DFT results

Formula; Space group; Case; Method; Result
PbBi2Te4; -; sheet; DFT (PBEsol); CBM depth below vacuum 4.42 eV
VTiS₂Te₂; P3m1; -; PBE+D3(BJ); "ρ 5.517 g/cm^3; average nearest-neighbour interatomic distance 2.491 angstrom; cell length a 3.414 angstrom; c 12.47 angstrom; average distance from the Ti site to its 6 nearest neighbors 2.588 angstrom"